DFT results

r2SCAN+rVV10 run on BiSbTe3 in P2/m, Al on Bi's site, an ordered alloy finished: nearest-neighbor Al-Te distance (charge state 0) = 2.80 angstrom, distance of the Al atom from the lattice site, charge 0 = 0.20 angstrom